Computed values

Crystal; Symmetry; System; lab value; Functional; Remark; Bulk modulus B0 [GPa]
Ge2Pd6Si; P-6, hexagonal; -; -; PET-MAD-S 1.6 (machine-learned potential); -; 156
InGa2PBi2; I-4m2; -; -; DFT (LDA); -; 52
Al2GaO6Sc; R3, rhombohedral; -; -; SevenNet-0 (machine-learned potential); -; 205
ordered Al0.5In0.5CuO2; P-3m1, trigonal; -; -; MACE-MPA-0 (machine-learned potential); -; 130
Ba2SnPbO6; P4/mmm; -; -; PBE+D3; -; 122
CdS; Cmcm, orthorhombic; using the MnS cell parameters; unstrained CdS (hexagonal, P63mc): bulk modulus = 59 GPa (polycrystal, 293 K); PET-OMat-S+D3(BJ) (machine-learned potential); doubtful; 60
InP; -; -; bulk modulus = 72.47 GPa; GFN1-xTB (tight binding); -; 68
AlN4Y3; R-3m, rhombohedral; -; -; MACE-MPA-0 (machine-learned potential); -; 172
ordered In0.5Ga0.25Al0.25Sb; P-4m2, tetragonal; -; -; SevenNet-l3i5 (machine-learned potential); -; 36
ordered Sn2.5Ge0.5C2; Imm2, orthorhombic; -; -; PET-MAD-S 1.6 (machine-learned potential); -; 108
C3GeTa4; P-43m, cubic; -; -; DFT-PBE; -; 171
CN4Zr5; R-3m, rhombohedral; -; -; PET-OMat-S (machine-learned potential); -; 232
Pb3Si3Sn2; P3m1, trigonal; -; -; MACE-MPA-0 (machine-learned potential); -; 41
ordered Ba0.5Sr0.5TaO3; Fm-3m, cubic; -; -; DFT-PBEsol; -; 200
Ni3PdPt4; P4mm, tetragonal; -; -; PET-OMat-S (machine-learned potential); -; 213
S4SnV; P-3m1, trigonal; -; -; vdW-DF; -; 27
ordered In0.8Al0.2P0.2As0.8; Cm, monoclinic; -; -; PET-OMAD-S (machine-learned potential); -; 58
BaGeO3; P63mc, hexagonal; -; -; MACE-MPA-0 (machine-learned potential); -; 50
AuNi; P4/mmm; -; -; EAM (force field); doubtful: it relaxed to a cell whose proportions differ from the given one's by over 8%; 142
B2NP; P-4m2, tetragonal; -; -; PET-OMAD-S (machine-learned potential); -; 222
GaInNSb; P4/mmm, tetragonal; -; -; DFT (LDA); -; 93
HfN3NbTa; I4mm, tetragonal; -; -; SevenNet-l3i5 (machine-learned potential); doubtful: it relaxed to a cell whose proportions differ from the given one's by over 8%; 204
BiSbZr6; P-6m2, hexagonal; -; -; SevenNet-l3i5 (machine-learned potential); -; 104
O10Sn3Ti2; P42/mnm, tetragonal; -; -; rigid-ion Morse (force field); -; 219